Ca₁₂N₄AsP₃ [Pm]
functional: PBEsol
electron effective mass m*: 0.43 mₑ

Ge3Si3N8 [P31c], neutral N vacancy (next to 3 Si), 28-atom cell
functional: LDA
highest spin magnetic moment among all atomic sites: 0.249 Bohr magnetons

In2AlSb2As [P3m1], (11-20) surface, 11.1 Å film
functional: PBEsol
γ_surf: 0.49 J/m^2

CdCr₂S₄ [I4₁/amd], Ga dopant on a Cd site, on 1 of 4 sublattice sites
functional: r²SCAN
remark: doubtful: the moment doesn't fit the electron count, so bands are partly filled on this k-mesh
calculated widest band gap in the vicinity of the Fermi level: 0.967 eV
calculated highest occupied to lowest unoccupied eigenvalue gap: 0.000 eV
experiment: undoped CdCr2S4 (spinel, Fd-3m): optical gap 1.6 eV (300 K, approximate)

(010)-oriented Nb₃CN₂ surface [Amm2], 18.3 Å thick film
functional: r²SCAN
density of states within about 0.2 eV of the Fermi energy: 0.367 states/eV per atom

(010)-oriented InI surface [Cmcm], 6.2 Å thick film
functional: r²SCAN
γ_surf: 0.10 J/m^2

TiMo, (010) film, about 12 Å thick ({110} on the underlying cubic axes)
functional: PBE
density of states within about 0.2 eV of the Fermi energy: 1.234 states/eV per atom

Ti2SiGe [C2/m], (100) surface, 4.3 Å film
functional: PBEsol
workfunction: 3.72 eV